{"formula": "N occupying the oxygen site in underdense a-InGaZnO4 (ρ = 4.75 g cm⁻³)", "case": "O site, original bond lengths 1.82 Å (Ga), 2.07 Å (In), 2.17 Å (In)", "xc": "r²SCAN", "remark": "a learned potential made the glass; not checked against measurements, and a related check on crystals missed; one site in one model", "reaction energy of filling the O vacancy (negative if favourable) (from ½N2, charge 0 when empty and -1 when filled, Fermi level at the conduction band minimum) [eV]": 0.90, "reaction energy of filling the O vacancy (negative if favourable) (from ½N2, charge +2 when empty and -1 when filled, Fermi level at the conduction band minimum) [eV]": -0.47}